{"compound": "hydroxylated monoclinic HfO2(-111), with 2.3 terminal OH and 2.3 bridging OH per nm²", "system": "band of the bend of OH bonded to two Hf (the 5th highest in wavenumber of 5 such; one mode per cell) at the reacting site after the step O-H* + HfI4 → O-HfI3* + HI, 1.3 nm² cell", "method": "DFT-PBEsol", "remark": "such values missed their lab check in r2SCAN+rVV10; the product may have lower forms", "harmonic vibrational wavenumber ν̃ [cm⁻¹]": 586}